NiCu$_{3}$ in Cmmm, orthorhombic; vdW-DF-cx; density of states within about 0.2 eV of the Fermi level: 0.510 states/eV per atom; mean Fermi velocity: 5.483 10⁵ m/s
ZrSnSe4, sheet, +2.4% biaxial strain in its plane; RPBE; density of states within about 0.2 eV of the Fermi level: 0.206 states/eV per atom
Ga$_{2}$NAs in R3m, rhombohedral; GGA-PBE; density of states within about 0.2 eV of the Fermi level: 0.135 states/eV per atom; mean Fermi velocity: 3.917 10⁵ m/s
AgCuIn in Imma, orthorhombic, at the lattice parameters of AgCuHg; GGA-PBE; density of states within about 0.2 eV of the Fermi level: 0.307 states/eV per atom
SrPd$_{2}$As$_{2}$ in I4/mmm, tetragonal; RPBE; density of states within about 0.2 eV of the Fermi level: 0.424 states/eV per atom
Ca2CdSb in Amm2; GGA-PBEsol; density of states within about 0.2 eV of the Fermi level: 0.290 states/eV per atom; mean Fermi velocity: 4.824 10⁵ m/s
ordered Ga$_{1.5}$Al$_{0.5}$NP in P3m1, trigonal, +1% (11-20) biaxial strain; GGA-PBEsol; density of states within about 0.2 eV of the Fermi level: 0.092 states/eV per atom; energy relative to the unstrained cell: 1.860 meV/atom; mean in-plane stress, positive in tension: 2.034 GPa
rock-salt ZrN; rSCAN; density of states within about 0.2 eV of the Fermi level: 0.317 states/eV per atom; mean Fermi velocity: 10.65 10⁵ m/s
AlB2-type HfB$_{2}$ in P6/mmm, hexagonal; LDA; density of states within about 0.2 eV of the Fermi level: 0.092 states/eV per atom
CoCuAl$_{6}$ in P-6m2, hexagonal, at a pressure of 2.5 GPa; LAK; density of states within about 0.2 eV of the Fermi level: 0.339 states/eV per atom
Hf$_{2}$Zr$_{3}$CN$_{4}$ in R-3m, rhombohedral; GGA-PBEsol; density of states within about 0.2 eV of the Fermi level: 0.294 states/eV per atom
Nb$_{6}$CN$_{2}$ in P-3m1, trigonal, -2% (0001) biaxial strain; AM05 (remark: doubtful: the average over energy may be far from the value at the Fermi level itself, and can even change the other way); density of states within about 0.2 eV of the Fermi level: 0.444 states/eV per atom
C40 TaGe$_{2}$, ε_[0001] = +3%, uniaxial; optB88-vdW; density of states within about 0.2 eV of the Fermi level: 0.420 states/eV per atom; uniaxial stress, positive in tension: 9.503 GPa
WSnS$_{4}$ in Cmmm, orthorhombic; GGA-PBEsol; density of states within about 0.2 eV of the Fermi level: 0.454 states/eV per atom
ordered Ge$_{0.5}$Si$_{1.5}$C$_{3}$ in R3m, rhombohedral, at a pressure of 4 GPa; rev-vdW-DF2; density of states within about 0.2 eV of the Fermi level: 0.204 states/eV per atom
rutile VO$_{2}$ in P4$_{2}$/mnm, tetragonal; GGA-PBEsol; density of states within about 0.2 eV of the Fermi level: 0.522 states/eV per atom; spin polarisation near the Fermi level: 93.39 %; largest spin moment on one atom: 0.834 μB
MnW2Si in Fm-3m; LAK (remark: not the ground state); density of states within about 0.2 eV of the Fermi level: 0.493 states/eV per atom; mean Fermi velocity: 6.114 10⁵ m/s; spin polarisation near the Fermi level: 20.99 %; largest spin moment on one atom: 2.717 μB
TaMoW$_{2}$ in Pmmm, orthorhombic; rSCAN; density of states within about 0.2 eV of the Fermi level: 0.384 states/eV per atom; mean Fermi velocity: 7.681 10⁵ m/s
CuGe$_{2}$ZrO$_{5}$ in P3m1, trigonal; rev-vdW-DF2; density of states within about 0.2 eV of the Fermi level: 0.229 states/eV per atom
NaLaMn2O6 in P4/mmm, no spin; LDA; density of states within about 0.2 eV of the Fermi level: 0.761 states/eV per atom
AuNiPdSn in P3m1; PBE+SOC; density of states within about 0.2 eV of the Fermi level: 0.518 states/eV per atom; mean Fermi velocity: 4.497 10⁵ m/s
BaCu$_{2}$PAs in P4mm, tetragonal; GGA-PBEsol (remark: doubtful); density of states within about 0.2 eV of the Fermi level: 0.626 states/eV per atom
FeNiB in Ima2, orthorhombic; TPSS; density of states within about 0.2 eV of the Fermi level: 0.644 states/eV per atom; spin polarisation near the Fermi level: -43.22 %; largest spin moment on one atom: 2.136 μB
HfWO$_{4}$ in P4/mmm, tetragonal, ε_[001] = -1.5%, uniaxial; WC; density of states within about 0.2 eV of the Fermi level: 0.608 states/eV per atom
Ti$_{4}$Al$_{2}$CN in P-3m1, trigonal; GGA-PBE; density of states within about 0.2 eV of the Fermi level: 0.442 states/eV per atom
VMo3 in Cmmm; GGA-PBEsol; density of states within about 0.2 eV of the Fermi level: 0.548 states/eV per atom; mean Fermi velocity: 6.078 10⁵ m/s
PtSi$_{4}$ in P4/nbm, tetragonal, ε_[100] = -4.5%, uniaxial; r²SCAN (remark: doubtful: the k-mesh, or the interpolation on it, may be too coarse); density of states within about 0.2 eV of the Fermi level: 0.278 states/eV per atom
Au4Li in R-3m, -1.5% biaxial strain in the (0001) plane; PW91; density of states within about 0.2 eV of the Fermi level: 0.273 states/eV per atom
NbC in P-6m2, hexagonal; GGA-PBE; density of states within about 0.2 eV of the Fermi level: 0.801 states/eV per atom; mean Fermi velocity: 3.722 10⁵ m/s
Zr$_{2}$CN in R-3m, rhombohedral, +1% (0001) biaxial strain; GGA-PBEsol; density of states within about 0.2 eV of the Fermi level: 0.251 states/eV per atom; mean Fermi velocity: 8.155 10⁵ m/s; energy relative to the unstrained cell: 3.788 meV/atom; mean in-plane stress, positive in tension: 5.066 GPa
HfSiTe, two-dimensional crystal; BLYP (remark: doubtful); density of states within about 0.2 eV of the Fermi level: 0.308 states/eV per atom
Mg$_{2}$Ni$_{3}$Ga in R-3m, rhombohedral, +4.5% [1-100] uniaxial strain, lateral dimensions fixed; LDA; density of states within about 0.2 eV of the Fermi level: 0.468 states/eV per atom; energy relative to the unstrained cell: 18.16 meV/atom; uniaxial stress, positive in tension: 9.421 GPa